cubic Fe$_{12}$Co$_{9}$Ge$_{2}$C$_{6}$ (Fm$\bar{3}$m)
functional: PBEsol
V/N: 9.1 A^3/atom